Calculated properties

cluster of 5 Sn atoms on Si(111) terminated by a single H on each top Si atom, most stable configuration found, no reaction with the surface; rev-vdW-DF2 (remark: the same calculation in r2SCAN+rVV10 missed its lab check; the intact adatom is only metastable; rests on an intact structure that is metastable against reacting with the surface); binding energy per atom against isolated adatoms (positive if bound) 1.79 eV; energy to detach one atom as an isolated adatom 2.38 eV
a 3-atom Ta cluster on bare NiAl(110), lowest form found, unreacted with the surface; r2SCAN+rVV10 (remark: this method missed its lab check); binding energy per atom against isolated adatoms (positive if bound) 0.96 eV; energy to detach one atom as an isolated adatom 2.10 eV; energy per atom relative to the bulk metal 2.04 eV; binding energy per atom against free atoms (positive if bound) 6.26 eV
InP(110)-supported Co_3 cluster (bare support), most stable structure found, including reactions with the surface; r2SCAN+rVV10 (remark: this method missed its lab check; an atom lies within the surface; may include a change of the surface itself; it reacts with the surface, and a lower structure may well be missing); binding energy per atom against isolated adatoms (positive if bound) 0.45 eV
6-atom niobium nucleus on the surface of monolayer WSe2, most stable configuration found, no reaction with the surface; GGA-PBEsol (remark: the same calculation in r2SCAN+rVV10 missed its lab check; the intact adatom is only metastable); binding energy per atom against isolated adatoms (positive if bound) 3.00 eV
cluster of 5 indium atoms on a silanized, (101)-oriented α-cristobalite SiO2 substrate with 2.4 trimethylsilyloxy and 2.4 OH groups per square nanometre, most stable configuration found, no reaction with the surface; rev-vdW-DF2 (remark: the same calculation in r2SCAN+rVV10 missed its lab check; an atom lies within the surface; may include a change of the surface itself; includes the cost of raising sunken adatoms to the surface; rests on an intact structure that is metastable against reacting with the surface; a cluster changed between flat and heaped in this method; the flat form may be barely stable, or a saddle); binding energy per atom against isolated adatoms (positive if bound) 0.91 eV; energy to detach one atom as an isolated adatom 1.34 eV
Pd_3 adsorbed on C54-phase TiSi2(001), clean surface, most stable structure found, including reactions with the surface; r2SCAN+rVV10 (remark: this method missed its lab check; may include a change of the surface itself; it reacts with the surface, and a lower structure may well be missing; the thin slab distorts; the surface is metastable, as it has a lower form); binding energy per atom against isolated adatoms (positive if bound) -0.29 eV; binding energy per atom against free atoms (positive if bound) 5.29 eV
a 4-atom Nb cluster on bare monoclinic HfO2(-111), lowest form found, unreacted with the surface; rev-vdW-DF2 (remark: the same calculation in r2SCAN+rVV10 missed its lab check; rests on an intact structure that is metastable against reacting with the surface); binding energy per atom against isolated adatoms (positive if bound) 2.33 eV; energy to detach one atom as an isolated adatom 2.84 eV
3-atom Cu cluster on bare NiSi(010), in the setting Pnma, whose b is the shortest axis, most stable structure found, including reactions with the surface; r2SCAN+rVV10 (remark: this method missed its lab check; may include a change of the surface itself; it reacts with the surface, and a lower structure may well be missing; the thin slab distorts; the surface is metastable, as it has a lower form); binding energy per atom against isolated adatoms (positive if bound) -0.07 eV; energy per atom relative to the bulk metal -0.22 eV
AlN(10-10)-supported Fe_5 cluster (bare support), most stable configuration found, no reaction with the surface; r2SCAN+rVV10 (remark: this method missed its lab check); binding energy per atom against isolated adatoms (positive if bound) 0.82 eV; energy to detach one atom as an isolated adatom 1.35 eV; energy per atom relative to the bulk metal 1.34 eV; binding energy per atom against free atoms (positive if bound) 3.55 eV; energy to split into adsorbed clusters of 3 and 2 atoms 1.70 eV
a 2-atom Al cluster on bare TaC(100), lowest form found, unreacted with the surface; GGA-PBEsol (remark: the same calculation in r2SCAN+rVV10 missed its lab check); binding energy per atom against isolated adatoms (positive if bound) 0.27 eV; energy to detach one atom as an isolated adatom 0.54 eV; energy per atom relative to the bulk metal 0.16 eV; binding energy per atom against free atoms (positive if bound) 3.64 eV
adsorbed Ru 2-mer on O-modified W(110) (2×1 adlayer, θ = 1/2, threefold-coordinated sites), most stable structure found, including reactions with the surface; r2SCAN+rVV10 (remark: this method missed its lab check; may include a change of the surface itself; it reacts with the surface, and a lower structure may well be missing); binding energy per atom against isolated adatoms (positive if bound) 0.06 eV; energy per atom relative to the bulk metal 1.17 eV
a 6-atom Mg cluster on bare ZrN(100), lowest form found, unreacted with the surface; RPBE (remark: the same calculation in r2SCAN+rVV10 missed its lab check; a larger cell may hold a lower, longer shape); binding energy per atom against isolated adatoms (positive if bound) 0.53 eV; energy per atom relative to the bulk metal 0.20 eV; binding energy per atom against free atoms (positive if bound) 1.14 eV; energy to split into adsorbed clusters of 4 and 2 atoms 1.12 eV; energy to split into adsorbed clusters of 3 and 3 atoms 1.48 eV
RuAl(110)-supported Au_6 cluster (bare support), most stable configuration found, no reaction with the surface; r2SCAN+rVV10 (remark: this method missed its lab check; a larger cell may hold a lower, longer shape; the program warned about an electronic state; the slab's magnetism may be an artefact); binding energy per atom against isolated adatoms (positive if bound) 0.24 eV; energy to detach one atom as an isolated adatom 0.37 eV; energy per atom relative to the bulk metal -0.09 eV; binding energy per atom against free atoms (positive if bound) 3.91 eV; energy to split into adsorbed clusters of 4 and 2 atoms 0.60 eV; energy to split into adsorbed clusters of 3 and 3 atoms 0.69 eV
a 3-atom Mg cluster on θ-TaN(0001), with a full layer of NH in the places of the next N, lowest form found, unreacted with the surface; RPBE (remark: the same calculation in r2SCAN+rVV10 missed its lab check; rests on an intact structure that is metastable against reacting with the surface; an idealized termination); binding energy per atom against isolated adatoms (positive if bound) -0.16 eV; energy to detach one atom as an isolated adatom -0.37 eV; energy per atom relative to the bulk metal 0.45 eV; binding energy per atom against free atoms (positive if bound) 0.89 eV
supported Sb cluster (4 atoms) on clean TiO2(110) in the rutile structure, most stable configuration found, no reaction with the surface; HSE06+D3(BJ)//r2SCAN+rVV10 (remark: the same calculation in r2SCAN+rVV10 missed its lab check; the program warned about an electronic state; depends on the slab's thickness); binding energy per atom against isolated adatoms (positive if bound) 1.82 eV
6-atom rhenium nucleus on clean WC(0001) (W-terminated), most stable configuration found, no reaction with the surface; GGA-PBEsol (remark: the same calculation in r2SCAN+rVV10 missed its lab check); binding energy per atom against isolated adatoms (positive if bound) 0.63 eV; energy to detach one atom as an isolated adatom 1.32 eV; energy per atom relative to the bulk metal 1.09 eV; binding energy per atom against free atoms (positive if bound) 7.70 eV; energy to split into adsorbed clusters of 4 and 2 atoms 2.14 eV; energy to split into adsorbed clusters of 3 and 3 atoms 2.50 eV
Rh(111)-supported Bi4 cluster, most stable configuration found, no reaction with the surface; GGA-PBEsol (remark: the same calculation in r2SCAN+rVV10 missed its lab check; a larger cell may hold a lower, longer shape); binding energy per atom against isolated adatoms (positive if bound) -0.02 eV; energy to detach one atom as an isolated adatom -0.09 eV; binding energy per atom against free atoms (positive if bound) 4.63 eV; energy to split into adsorbed clusters of 2 and 2 atoms -0.14 eV
a 2-atom W cluster on bare GaAs(110), lowest form found, including any reaction with the surface; rev-vdW-DF2 (remark: the same calculation in r2SCAN+rVV10 missed its lab check; may include a change of the surface itself; an atom lies within the surface; it reacts with the surface, and a lower structure may well be missing); binding energy per atom against isolated adatoms (positive if bound) 0.62 eV
RuO2(110)-supported Zn_5 cluster (bare support), most stable configuration found, no reaction with the surface; GGA-PBEsol (remark: the same calculation in r2SCAN+rVV10 missed its lab check; the slab's magnetism may be an artefact); binding energy per atom against isolated adatoms (positive if bound) 0.45 eV; energy to detach one atom as an isolated adatom 0.37 eV; energy per atom relative to the bulk metal -0.07 eV; binding energy per atom against free atoms (positive if bound) 1.65 eV; energy to split into adsorbed clusters of 3 and 2 atoms -0.28 eV
Ti(0001)-supported Mn4 cluster, most stable configuration found, no reaction with the surface; RPBE (remark: the same calculation in r2SCAN+rVV10 missed its lab check; rests on an intact structure that is metastable against reacting with the surface; the slab's magnetism may be an artefact; its magnetic state differs between methods); binding energy per atom against isolated adatoms (positive if bound) 0.16 eV; energy to detach one atom as an isolated adatom 0.14 eV; binding energy per atom against free atoms (positive if bound) 2.95 eV; energy to split into adsorbed clusters of 2 and 2 atoms 0.26 eV
Ir(111)-supported Sb3 cluster, most stable configuration found, no reaction with the surface; GGA-PBEsol (remark: the same calculation in r2SCAN+rVV10 missed its lab check); binding energy per atom against isolated adatoms (positive if bound) -0.08 eV; energy to detach one atom as an isolated adatom -0.16 eV; binding energy per atom against free atoms (positive if bound) 4.89 eV
cluster of 2 Mn atoms on a single layer of 1T-HfS2, most stable configuration found, no reaction with the surface; r2SCAN+rVV10 (remark: this method missed its lab check); binding energy per atom against isolated adatoms (positive if bound) -0.30 eV; energy to detach one atom as an isolated adatom -0.59 eV; binding energy per atom against free atoms (positive if bound) 2.10 eV
Rh 3-atom cluster supported on TiN(111) with a complete F layer occupying the next layer of N sites, most stable structure found, including reactions with the surface; RPBE (remark: the same calculation in r2SCAN+rVV10 missed its lab check; it reacts with the surface, and a lower structure may well be missing; an idealized termination); binding energy per atom against isolated adatoms (positive if bound) -0.11 eV